Calculated properties

| crystal | symmetry | case | functional | remark | formation energy E_f [eV] |
|---|---|---|---|---|---|
| AgInBi | F-43m | neutral Ag-on-In antisite, 24-atom cell, from the pure elements | r2SCAN+D3(BJ)-ATM+SOC | doubtful | 0.2 |